Calculated properties

- orthorhombic carbon dioxide [Pnma], at 1.5 GPa: DFT (r2SCAN) m_h* (harmonic average over directions) 3.605 m_0
- tetragonal Ba4SbAsBr2 [I-4m2]: DFT (r2SCAN) m_h* (harmonic average over directions) 0.484 m_0, Voigt–Reuss–Hill shear modulus 15.66 GPa, Hill Young's modulus E_H 39.10 GPa, elastic tensor component C11 70.91 GPa, elastic tensor component C12 9.85 GPa